1. rock-salt MgO, zirconium substitutional on magnesium (Zr_Mg), charge +1, 1 unpaired electron, no free-carrier scattering, 1e20 defects/cm³: HSE06 (partly with r2SCAN force constants) + T-matrix and Boltzmann transport (remark: the same calculation in r2SCAN missed its lab check on dopants that give free carriers; leaves out scattering by the defect's spin or reorientation) mean phonon-defect scattering rate at 2 THz (mass perturbation only) 0.98 ns⁻¹, mean phonon-defect scattering rate at 3 THz (mass perturbation only) 9.1 ns⁻¹, mean phonon-defect scattering rate at 4 THz (mass perturbation only) 93 ns⁻¹, mean phonon-defect scattering rate at 6 THz (mass perturbation only) 110 ns⁻¹, mean phonon-defect scattering rate at 8 THz (mass perturbation only) 31 ns⁻¹, mean phonon-defect scattering rate at 12 THz (mass perturbation only) 20 ns⁻¹
2. zinc-blende GaAs [No. 216], tantalum substitutional on gallium (Ta_Ga), charge +2, no free-carrier scattering, 1e20 defects/cm³: HSE06 (partly with r2SCAN force constants) + T-matrix and Boltzmann transport (remark: the same calculation in r2SCAN missed its lab check on dopants that give free carriers; from a small supercell, whose images affect the defect strongly) mean phonon-defect scattering rate at 0.5 THz (mass perturbation only) 0.029 ns⁻¹, mean phonon-defect scattering rate at 1 THz (mass perturbation only) 0.74 ns⁻¹, mean phonon-defect scattering rate at 1.5 THz (mass perturbation only) 12 ns⁻¹, mean phonon-defect scattering rate at 2 THz (mass perturbation only) 64 ns⁻¹, mean phonon-defect scattering rate at 3 THz (mass perturbation only) 23 ns⁻¹, mean phonon-defect scattering rate at 4 THz (mass perturbation only) 6.7 ns⁻¹
3. B4 ZnO, lead substitutional on zinc (Pb_Zn), neutral, 1e20 defects/cm³: HSE06 (partly with r2SCAN force constants) + T-matrix and Boltzmann transport (remark: the same calculation in r2SCAN missed its lab check) mean phonon-defect scattering rate at 1.5 THz (mass perturbation only) 10 ns⁻¹, mean phonon-defect scattering rate at 2 THz (mass perturbation only) 87 ns⁻¹, mean phonon-defect scattering rate at 3 THz (mass perturbation only) 34 ns⁻¹, mean phonon-defect scattering rate at 4 THz (mass perturbation only) 30 ns⁻¹
4. C [Fd-3m], W on C's site, charge -1, 1 unpaired electron, no free-carrier scattering, 1e20 defects/cm³: r2SCAN + T-matrix and Boltzmann transport (remark: this method missed its lab check on dopants that give free carriers; leaves out scattering by the defect's spin or reorientation; rough, as its electronic state depends on the k-points; the force constants are rough) mean phonon-defect scattering rate at 4 THz (mass perturbation only) 26 ns⁻¹, mean phonon-defect scattering rate at 6 THz (mass perturbation only) 1400 ns⁻¹, mean phonon-defect scattering rate at 8 THz (mass perturbation only) 240 ns⁻¹, mean phonon-defect scattering rate at 12 THz (mass perturbation only) 75 ns⁻¹, mean phonon-defect scattering rate at 16 THz (mass perturbation only) 54 ns⁻¹, mean phonon-defect scattering rate at 24 THz (mass perturbation only) 76 ns⁻¹
5. β-Ga2O3 [C2/m], K on Ga's site, octahedral Ga site, charge -2, no free-carrier scattering, 1e20 defects/cm³: r2SCAN + T-matrix and Boltzmann transport (remark: this method missed its lab check on dopants that give free carriers; the longest shear waves are probably too slow) mean phonon-defect scattering rate at 1 THz (mass perturbation only) 0.015 ns⁻¹
6. monoclinic ZrO2 [P21/c], Sn on Zr's site, neutral, 1e20 defects/cm³: HSE06 (partly with r2SCAN force constants) + T-matrix and Boltzmann transport (remark: the same calculation in r2SCAN missed its lab check; the host's anharmonic force constants fit less well than usual) mean phonon-defect scattering rate at 8 THz (mass perturbation only) 7.3 ns⁻¹